{"formula": "VW3CN3", "sg": "No. 156", "xc": "PET-MAD-S 1.6 (machine-learned potential)", "shear modulus (Hill average) [GPa]": 162.0, "Young's modulus (Hill average) [GPa]": 414.8, "elastic constant C11 [GPa]": 526.6, "elastic constant C12 [GPa]": 180.4, "elastic constant C13 [GPa]": 188.6, "elastic constant C33 [GPa]": 681.1}
{"formula": "K3H2Cl", "sg": "No. 164", "xc": "SevenNet-0 (machine-learned potential)", "shear modulus (Hill average) [GPa]": 9.33, "Young's modulus (Hill average) [GPa]": 23.35, "elastic constant C11 [GPa]": 28.25, "elastic constant C12 [GPa]": 10.22, "elastic constant C13 [GPa]": 10.05, "elastic constant C33 [GPa]": 23.80}
{"formula": "Y4Sc3", "sg": "I4/mmm", "xc": "PET-OMAD-S (machine-learned potential)", "shear modulus (Hill average) [GPa]": 22.52, "Young's modulus (Hill average) [GPa]": 57.10, "elastic constant C11 [GPa]": 75.87, "elastic constant C12 [GPa]": 12.67, "elastic constant C13 [GPa]": 33.56, "elastic constant C33 [GPa]": 57.25}
{"formula": "Fr2GeP2", "sg": "No. 72", "xc": "GGA-PBEsol", "shear modulus (Hill average) [GPa]": 7.99, "Young's modulus (Hill average) [GPa]": 21.00, "Poisson's ratio (Hill average)": 0.313}
{"formula": "Be2SnSiP4", "sg": "No. 82", "xc": "PET-OMat-S+D3(BJ) (machine-learned potential)", "shear modulus (Hill average) [GPa]": 58.66, "Young's modulus (Hill average) [GPa]": 142.8, "elastic constant C11 [GPa]": 142.3, "elastic constant C12 [GPa]": 54.14, "elastic constant C13 [GPa]": 56.60, "elastic constant C33 [GPa]": 138.9}
{"formula": "Co5Al6", "sg": "No. 71", "xc": "MACE-MPA-0 (machine-learned potential)", "shear modulus (Hill average) [GPa]": 99.57, "Young's modulus (Hill average) [GPa]": 249.0, "highest zone-centre vibration of the computed cell [cm⁻¹]": 360.3, "Poisson's ratio (Hill average)": 0.250, "longitudinal speed of sound in a polycrystal [km/s]": 7.334, "transverse speed of sound in a polycrystal [km/s]": 4.233}
{"formula": "ordered Mg0.75Cd0.25S", "sg": "No. 215", "xc": "r²SCAN", "shear modulus (Hill average) [GPa]": 20.05, "Young's modulus (Hill average) [GPa]": 54.10, "energy of mixing from CdS and MgS in the F-43m structure [meV/atom]": -0.136, "Poisson's ratio (Hill average)": 0.349, "longitudinal speed of sound in a polycrystal [km/s]": 5.570, "transverse speed of sound in a polycrystal [km/s]": 2.680}
{"formula": "Zr4CoNi3Bi4", "sg": "P-43m", "xc": "MACE-MPA-0 (machine-learned potential)", "shear modulus (Hill average) [GPa]": 56.70, "Young's modulus (Hill average) [GPa]": 147.7, "highest zone-centre vibration of the computed cell [cm⁻¹]": 224.2, "energy of mixing from ZrNiBi and ZrCoBi in the F-43m structure [meV/atom]": -4.606, "Poisson's ratio (Hill average)": 0.302, "longitudinal speed of sound in a polycrystal [km/s]": 4.528}
{"formula": "YAgSSe", "sg": "No. 166", "xc": "PET-MAD-S 1.6 (machine-learned potential)", "shear modulus (Hill average) [GPa]": 14.26, "Young's modulus (Hill average) [GPa]": 39.97, "elastic constant C11 [GPa]": 87.47, "elastic constant C12 [GPa]": 69.09, "elastic constant C13 [GPa]": 50.12, "elastic constant C33 [GPa]": 94.10}
{"formula": "ordered K0.25Na0.75H", "sg": "No. 221", "xc": "LDA", "shear modulus (Hill average) [GPa]": 18.19, "Young's modulus (Hill average) [GPa]": 43.47, "energy of mixing from KH and NaH in the Fm-3m structure [meV/atom]": 47.55, "Poisson's ratio (Hill average)": 0.195, "longitudinal speed of sound in a polycrystal [km/s]": 5.591, "transverse speed of sound in a polycrystal [km/s]": 3.442}
{"formula": "Pt2Pd5", "sg": "C2/m", "xc": "PET-OMAD-S (machine-learned potential)", "shear modulus (Hill average) [GPa]": 46.91, "Young's modulus (Hill average) [GPa]": 131.5, "Poisson's ratio (Hill average)": 0.402, "longitudinal speed of sound in a polycrystal [km/s]": 4.375, "transverse speed of sound in a polycrystal [km/s]": 1.771, "elastic Debye temperature [K]": 244.1}
{"formula": "Sc4AgCu2Ga", "sg": "R-3m", "xc": "PET-MAD-S 1.6 (machine-learned potential)", "shear modulus (Hill average) [GPa]": 42.06, "Young's modulus (Hill average) [GPa]": 108.0, "elastic constant C11 [GPa]": 150.1, "elastic constant C12 [GPa]": 54.69, "elastic constant C13 [GPa]": 45.66, "elastic constant C33 [GPa]": 156.7}
{"formula": "ordered Zr0.5Ti0.5Pd", "sg": "No. 123", "xc": "SevenNet-l3i5 (machine-learned potential)", "shear modulus (Hill average) [GPa]": 14.72, "Young's modulus (Hill average) [GPa]": 42.74, "elastic constant C11 [GPa]": 154.6, "elastic constant C12 [GPa]": 151.0, "elastic constant C13 [GPa]": 134.7, "elastic constant C33 [GPa]": 187.4}
{"formula": "CsAg3Te2", "sg": "No. 12", "xc": "HSE", "shear modulus (Hill average) [GPa]": 4.77, "Young's modulus (Hill average) [GPa]": 12.06, "Poisson's ratio (Hill average)": 0.264, "longitudinal speed of sound in a polycrystal [km/s]": 1.766, "transverse speed of sound in a polycrystal [km/s]": 1.000, "elastic Debye temperature [K]": 95.77}
{"formula": "Zr2Ni3Ir", "sg": "No. 166", "xc": "PET-OMat-S (machine-learned potential)", "shear modulus (Hill average) [GPa]": 75.80, "Young's modulus (Hill average) [GPa]": 200.2, "highest zone-centre vibration of the computed cell [cm⁻¹]": 325.0, "Poisson's ratio (Hill average)": 0.321, "longitudinal speed of sound in a polycrystal [km/s]": 5.270, "transverse speed of sound in a polycrystal [km/s]": 2.706}
{"formula": "TiTa2Ge3Si3", "sg": "C2", "xc": "PET-OMAD-S (machine-learned potential)", "shear modulus (Hill average) [GPa]": 110.4, "Young's modulus (Hill average) [GPa]": 267.8, "Poisson's ratio (Hill average)": 0.213}
{"formula": "SrMg4Ga2", "sg": "Cmmm", "xc": "PET-OMAD-S (machine-learned potential)", "shear modulus (Hill average) [GPa]": 23.92, "Young's modulus (Hill average) [GPa]": 59.46, "Poisson's ratio (Hill average)": 0.243, "longitudinal speed of sound in a polycrystal [km/s]": 4.625, "transverse speed of sound in a polycrystal [km/s]": 2.695, "elastic Debye temperature [K]": 311.3}
{"formula": "Y2TaNbN4O2", "sg": "C2", "xc": "r²SCAN", "shear modulus (Hill average) [GPa]": 86.94, "Young's modulus (Hill average) [GPa]": 228.3, "highest zone-centre vibration of the computed cell [cm⁻¹]": 915.3, "energy of mixing from YTaN2O and YNbN2O in the Ima2 structure [meV/atom]": 1.574, "Poisson's ratio (Hill average)": 0.313, "longitudinal speed of sound in a polycrystal [km/s]": 6.669}
{"formula": "Cs2TaCl4I2", "sg": "No. 139", "xc": "GGA-PBEsol", "shear modulus (Hill average) [GPa]": 6.29, "Young's modulus (Hill average) [GPa]": 15.84, "elastic constant C11 [GPa]": 22.85, "elastic constant C12 [GPa]": 6.06, "elastic constant C13 [GPa]": 7.34, "elastic constant C33 [GPa]": 13.77}
{"formula": "Ga5PAs3Sb", "sg": "No. 44", "xc": "SevenNet-0 (machine-learned potential)", "shear modulus (Hill average) [GPa]": 23.64, "Young's modulus (Hill average) [GPa]": 62.24, "Poisson's ratio (Hill average)": 0.317, "Vickers hardness (empirical estimate) [GPa]": 3.569, "longitudinal speed of sound in a polycrystal [km/s]": 4.201, "transverse speed of sound in a polycrystal [km/s]": 2.176}
{"formula": "Ca3Hg2As3P", "sg": "No. 8", "xc": "PET-OMAD-S (machine-learned potential)", "shear modulus (Hill average) [GPa]": 28.73, "Young's modulus (Hill average) [GPa]": 72.62, "highest zone-centre vibration of the computed cell [cm⁻¹]": 226.1, "energy of mixing from Ca3Hg2As4 and Ca3Hg2P4 in the C2/m structure [meV/atom]": 8.439, "Poisson's ratio (Hill average)": 0.264, "longitudinal speed of sound in a polycrystal [km/s]": 3.761}
{"formula": "RuPdAs", "sg": "No. 216", "xc": "PET-OMAD-S (machine-learned potential)", "shear modulus (Hill average) [GPa]": 62.75, "Young's modulus (Hill average) [GPa]": 169.6, "elastic constant C11 [GPa]": 314.6, "elastic constant C12 [GPa]": 127.5, "elastic constant C44 [GPa]": 47.79, "Poisson's ratio (Hill average)": 0.351}
{"formula": "Li3WO3F3", "sg": "No. 146", "xc": "PET-MAD-S 1.6 (machine-learned potential)", "shear modulus (Hill average) [GPa]": 38.17, "Young's modulus (Hill average) [GPa]": 96.10, "elastic constant C11 [GPa]": 125.2, "elastic constant C12 [GPa]": 41.41, "elastic constant C13 [GPa]": 32.19, "elastic constant C33 [GPa]": 135.7}
{"formula": "Li2RaGeTe4", "sg": "No. 121", "xc": "PET-MAD-S 1.6 (machine-learned potential)", "shear modulus (Hill average) [GPa]": 10.68, "Young's modulus (Hill average) [GPa]": 28.03, "elastic constant C11 [GPa]": 44.50, "elastic constant C12 [GPa]": 21.65, "elastic constant C13 [GPa]": 18.07, "elastic constant C33 [GPa]": 27.76}